DFT results

Calculations on Ta(CH3O)4N* + H* → Ta(CH3O)3N* + CH3OH* on the N-terminated ε-TaN(10-11) surface with rev-vdW-DF2 (remark: the saddle is only one stage's, and another may be higher; a lower path, on which other bonds change too, may exist; a much lower path may exist; DFT didn't follow the whole path) yield a Ta-O distance in the transition state (breaking bond) of 2.11 Å, a O-H distance in the transition state (forming bond) of 1.23 Å, a magnitude of the transition state's imaginary frequency (rigid slab) of 758 cm-1, a net Bader charge on the adsorbate in the transition state of -0.61 e and a zero-point correction to the forward barrier of -0.05 eV.